monoclinic Au8InSn2 (C2/m), (001) slab, 19.3 Å film / DFT-r2SCAN (remark: doubtful: it includes the strain energy of another functional's geometry) / specific surface energy 0.3 J/m2
Ag2SiTe3 (P21/c), (010) surface, 10.9 Å film / optB88-vdW (remark: doubtful: it includes the strain energy of another functional's geometry) / specific surface energy 0.3 J/m2
TlTaSe3 (Pnma), (001) surface, 14.7 Å film / PET-OMAD-S (machine-learned potential) / specific surface energy 0.1 J/m2
orthorhombic Ti2VSi3 (Amm2), (010) slab, 3.7 Å film / HISS (remark: doubtful: it includes the strain energy of another functional's geometry) / specific surface energy 2.5 J/m2
CoPd2 (Immm), (010) surface, 9.2 Å film / AM05 (remark: doubtful: it includes the strain energy of another functional's geometry) / specific surface energy 2.3 J/m2
orthorhombic TaAlB (Cmcm), (100) slab, 6.6 Å film / HISS (remark: doubtful: it includes the strain energy of another functional's geometry) / specific surface energy 3.2 J/m2
monoclinic Fe2Pd5 (C2/c), (001) slab, 7.0 Å film / DFT-PBEsol / specific surface energy 2.0 J/m2
tetragonal Ti4PtZn (P4/mmm), (101) slab, 8.9 Å film / WC (remark: doubtful: it includes the strain energy of another functional's geometry) / specific surface energy 2.3 J/m2
ScFe4As2 (P42/mnm), (100) surface, 10.4 Å film / CHGNet 0.3.0 (machine-learned potential) / specific surface energy 0.8 J/m2
tetragonal MgZnO2 (P4/nmm), (100) slab, 9.0 Å film / HISS (remark: doubtful: it includes the strain energy of another functional's geometry) / specific surface energy 2.1 J/m2
trigonal BaSr (P-3m1), (10-10) slab, 3.7 Å film / DFT-HSE06 (remark: doubtful: it includes the strain energy of another functional's geometry) / specific surface energy 0.3 J/m2
monoclinic Zr3InC (C2/m), (100) slab, 9.7 Å film / DFT-HSE06 (remark: doubtful: it includes the strain energy of another functional's geometry) / specific surface energy 1.8 J/m2
monoclinic LaPd2Sn2 (C2/m), (100) slab, 8.4 Å film / PET-OMat-S (machine-learned potential) / specific surface energy 0.8 J/m2
rhombohedral Y4SeS2 (R-3m), (10-11) slab, 16.6 Å film / PET-OMat-S (machine-learned potential) / specific surface energy 0.9 J/m2
rhombohedral Pb2Sn2S3Se (R-3m), (10-10) slab, 3.6 Å film / DFT-r2SCAN / specific surface energy 0.4 J/m2
orthorhombic ScZnIn2 (Cmcm), (001) slab, 5.0 Å film / DFT-HSE06 (remark: doubtful: it includes the strain energy of another functional's geometry) / specific surface energy 0.7 J/m2
Ta2Nb (I4/mmm), (100) surface, 11.5 Å film / DFT-PBEsol / specific surface energy 2.8 J/m2
rhombohedral PdNi2Sn4 (R-3m), (0001) slab, 8.9 Å film / DFT-HSE06 (remark: doubtful: it includes the strain energy of another functional's geometry) / specific surface energy 1.0 J/m2
tetragonal Co8Si (I4/mmm), (110) slab, 20.8 Å film / optPBE-vdW (remark: doubtful: it includes the strain energy of another functional's geometry) / specific surface energy 2.8 J/m2
tetragonal SrS3 (P-421m), (100) slab, 13.3 Å film / DFT-r2SCAN / specific surface energy 0.4 J/m2
cubic TiAl3, (111) slab, 6.8 Å film / DFT-PBEsol / specific surface energy 1.2 J/m2
scheelite-type LuVO4 (I41/a), (101) surface, 13.5 Å film / SevenNet-0 (machine-learned potential) / specific surface energy 0.9 J/m2
tetragonal ScCuOS (P4/nmm), (100) slab, 3.6 Å film / DFT-HSE06 / specific surface energy 0.6 J/m2
cubic Mg2Rh6C (Fm-3m), (111) slab, 18.1 Å film / DFT-r2SCAN / specific surface energy 2.0 J/m2
monoclinic Sc3SiTe2 (C2/m), (010) slab, 12.0 Å film / DFT (LDA) (remark: doubtful: it includes the strain energy of another functional's geometry) / specific surface energy 1.6 J/m2
monoclinic Sr2AuIn3 (Cm), (010) slab, 9.7 Å film / DFT-HSE06 (remark: doubtful: it includes the strain energy of another functional's geometry) / specific surface energy 0.7 J/m2
Ag8In2Sn (C2/m), (100) surface, 14.3 Å film / DFT-HSE06 (remark: doubtful: it includes the strain energy of another functional's geometry) / specific surface energy 0.9 J/m2
tetragonal SrPtAgGa2 (P4/nmm), (100) slab, 6.6 Å film / r²SCAN-L (remark: doubtful: it includes the strain energy of another functional's geometry) / specific surface energy 0.8 J/m2
orthorhombic CuGa2AsSe2 (Cmc21), (010) slab, 3.4 Å film / r²SCAN+SOC (remark: doubtful: it includes the strain energy of another functional's geometry) / specific surface energy 0.3 J/m2
HgZn2S3 (Fdd2), (010) surface, 5.9 Å film / BEEF-vdW (remark: doubtful: it includes the strain energy of another functional's geometry) / specific surface energy 0.4 J/m2
orthorhombic CaAg2TeSe4 (Imma), (110) slab, 5.7 Å film / DFT-r2SCAN / specific surface energy 0.2 J/m2
C11b Ti2Pd, (101) slab, 5.9 Å film / DFT-PBEsol / specific surface energy 2.2 J/m2